1. the gas-phase ligand exchange RuHCl3 + SiH4 → RuH2Cl2 + SiH3Cl: PW6B95-D3(BJ)//ωB97X-D3(BJ) (remark: not checked against measurements; a ground state's spin is unsure) H(products) − H(reactants) at 298 K -75.6 kJ mol⁻¹
2. gas-phase reaction between Ga(C₂H₅)₃ and atomic Br yielding Ga(C₂H₄)(C₂H₅)₂ and HBr by abstraction: PBE0-D3(BJ)//ωB97X-D3(BJ) H(products) − H(reactants) at 298 K 1.7 kJ mol⁻¹
3. bimolecular gas-phase exchange Ti(CH₃)₂Br₂ + Al(CH₃)₃ → Ti(CH₃)₃Br + Al(CH₃)₂Br: CCSD(T)//ωB97X-D3(BJ) (remark: not checked against measurements) H(products) − H(reactants) at 298 K 23.9 kJ mol⁻¹
4. gas-phase proton-transfer reaction WBr₃F₂ + HF → WBr₂F₃ + HBr: PBE0-D3(BJ)//ωB97X-D3(BJ) (remark: the same calculation in ωB97M-V missed its lab check on transition metals' reaction enthalpies; strong spin-orbit coupling is left out) H(products) − H(reactants) at 298 K 5.1 kJ mol⁻¹
5. homogeneous gas-phase silylation step SiH₃N(CH₃)₂ + Si₂Cl₆ → SiH₃SiCl₃ + SiCl₃N(CH₃)₂: PBE0-D3(BJ)//ωB97X-D3(BJ) (remark: not checked against measurements) H(products) − H(reactants) at 298 K -35.4 kJ mol⁻¹
6. the gas-phase ligand exchange NbCl5 + In(CH3)3 → Nb(CH3)Cl4 + In(CH3)2Cl: PW6B95-D3(BJ)//ωB97X-D3(BJ) (remark: not checked against measurements) H(products) − H(reactants) at 298 K -43.2 kJ mol⁻¹
7. gas-phase protolysis WHCp2(OH) + H2O → WCp2(OH)2 + H2: PW6B95-D3(BJ)//ωB97X-D3(BJ) (remark: the same calculation in ωB97M-V missed its lab check on transition metals' reaction enthalpies) H(products) − H(reactants) at 298 K 1.2 kJ mol⁻¹
8. the gas-phase protolysis Mo(CH2CHCH2)4 + HI → Mo(CH2CHCH2)3I + CH3CHCH2: ωB97M-V//ωB97X-D3(BJ) (remark: this method missed its lab check on transition metals' reaction enthalpies) H(products) − H(reactants) at 298 K -76.1 kJ mol⁻¹, ΔG_rxn (100 °C, 1 bar) -103.9 kJ mol⁻¹, ΔG_rxn (200 °C, 1 bar) -110.7 kJ mol⁻¹, ΔG_rxn (300 °C, 1 bar) -117.2 kJ mol⁻¹, ΔG_rxn (400 °C, 1 bar) -123.4 kJ mol⁻¹